DFT results

- HfW$_{2}$MoSi$_{7}$As [Cmmm], long dopant–dopant distance: r2SCAN-L mean density of states in a window of roughly ±0.4 eV centred on E$_{F}$ 0.276 states/eV per atom